Computed values

Task: estimate the HSE06 hybrid DFT result for VCu3 (P63/mmc, No. 194) (remark: not the ground state; without LO-TO splitting).
Answer: top zone-centre optical mode 254 1/cm

Task: estimate the PET-MAD-S 1.6 (machine-learned potential) result for Ti4N3 (Cmmm, No. 65) (remark: without LO-TO splitting).
Answer: top zone-centre optical mode 631 1/cm